formula  case  functional  remark  result
diamond (C)  Y_C center, q = +2, S = 3/2, approximately C_3v symmetry  DD-PBE0 on HSE06 geometries  the ground state is unsure  net spin on all the C atoms 2.71 electrons; net spin on all the Y atoms 0.29 electrons
β-SiC  Co_Si center, 3C polytype, charge state 0, S = 1/2, approximately Cs symmetry  DD-PBE0 on HSE06 geometries  -  net spin on all the C atoms -0.10 electrons; net spin on all the Co atoms 1.02 electrons; net spin on all the Si atoms 0.08 electrons